DFT results

We ran r2SCAN+U on CrSr₂NaF₈ in P2₁/c, #14 and found that its net moment is 0.25 μB/atom. When UPbF₇ in P1̄, #2 is calculated with r2SCAN+rVV10, the net moment is 0.11 μB/atom. When UCs₂Cl₇ in C2/c, #15 is calculated with r2SCAN+U, the net moment is 0.10 μB/atom. We ran r2SCAN+U+rVV10 on KCdTiCl6 in C2/c and found that its net moment is 0.00 μB/atom. We ran r²SCAN on RuNiFeTa in Pmmm, #47 and found that its net moment is 0.66 μB/atom. When PtCuSr₂O₆ in P2₁/c, #14 is calculated with r2SCAN+U, the net moment is 0.30 μB/atom. We ran r²SCAN on Ag4CuF6 in P4/mnc and found that its net moment is 0.09 μB/atom. We ran r2SCAN+U on NpAc₂O₆ in Pnnm, #58 and found that its net moment is 0.11 μB/atom. We ran r2SCAN+rVV10 on TaRb₂Br₅Cl in I4mm, #107 and found that its net moment is 0.00 μB/atom. We ran r2SCAN+rVV10 on InPd₂F₈ in C2/m, #12 and found that its net moment is 0.00 μB/atom. When MnCs₂Se₂ in Ibam, #72 is calculated with r2SCAN+rVV10, the net moment is 0.00 μB/atom. When IrCo₃ in Pm3̄m, #221 is calculated with r²SCAN, the net moment is 1.75 μB/atom. When FeY₂Si₄ in Amm2, #38 is calculated with r²SCAN, the net moment is 0.00 μB/atom. When RuCoTaMg in F4̄3m, #216 is calculated with r²SCAN, the net moment is 0.00 μB/atom. We ran r²SCAN on Al₅Fe₂ in P6₃/mmc, #194 and found that its net moment is 0.00 μB/atom. We ran r²SCAN on RhCa₃Sr in Pm3̄m, #221 and found that its net moment is 0.17 μB/atom. We ran r²SCAN on In₂CuSeS₃ in P1, #1 and found that its net moment is 0.13 μB/atom. We ran r²SCAN on GaCo₅Hf₂B₂ in P4/mbm, #127 and found that its net moment is 0.00 μB/atom. We ran r2SCAN+rVV10 on SnPuBr₅ in P2₁/m, #11 and found that its net moment is 0.71 μB/atom. We ran r²SCAN on In₂Zr₆N in Fm3̄m, #225 and found that its net moment is 0.11 μB/atom. We ran r²SCAN on PbNiGdLi in F4̄3m, #216 and found that its net moment is 0.00 μB/atom. We ran r²SCAN on CoY₅ in C2/m, #12 and found that its net moment is 0.00 μB/atom. We ran r2SCAN+U on VTi₂ScO₆ in P1, #1 and found that its net moment is 0.00 μB/atom. When Ni₃VNb in Cmcm, #63 is calculated with r²SCAN, the net moment is 0.00 μB/atom. We ran r2SCAN+U on Cr₂AlScO₆ in R3, #146 and found that its net moment is 0.60 μB/atom. We ran r²SCAN on InCo₅La₁₁ in C2/m, #12 and found that its net moment is 0.01 μB/atom. We ran r2SCAN+rVV10 on HgTcF6 in C2/m and found that its net moment is 0.00 μB/atom. We ran r2SCAN+U on ferrous titanate in Cc, #9 and found that its net moment is 0.00 μB/atom. We ran r2SCAN+U on Mo₂MgCuBa₂F₁₄ in C2/c, #15 and found that its net moment is 0.25 μB/atom. We ran r²SCAN on Co₃NbTi₄ in Pmmm, #47 and found that its net moment is 0.19 μB/atom. When PuThBa₂S₆ in P2₁/c, #14 is calculated with r2SCAN+rVV10, the net moment is 0.40 μB/atom. We ran r²SCAN on PdRhFeMg in F4̄3m, #216 and found that its net moment is 1.04 μB/atom.